First-principles data

[PBEsol on rescaled r2SCAN geometries] Ta (tantalum) [Im-3m], unsupported 0.7-nm-thick nanosheet with (110) faces, made, 3-atomic-layer slab, ordered O adsorption on the top side at a coverage of 6.5 × 10¹⁴ atoms/cm²: N(EF) per atom of the conductor = 1.27 states/(eV atom)
[r2SCAN ΔSCF on r2SCAN+rVV10 geometries] half-monolayer (2×1) phase of O in triply coordinated sites on Mo(110), N atom (bonded to 2 C and Sn; one of 2 alike) of intact adsorbed Sn(NMe2)4, coverage = 0.89/nm2 (remark: not checked against measurements; the hole is probably overscreened in this small cell): N 1s core-electron binding energy shift (ΔCEBE) relative to N attached to 2 C and one Sn in gaseous TDMASn, corrected by adding the work function of the surface without adsorbates = -0.41 eV, final-state (screening) part of the N 1s shift (relative to N bonded to 2 C and Sn in gaseous Sn(NMe2)4, after adding the adsorbate-free surface's work function) = -1.42 eV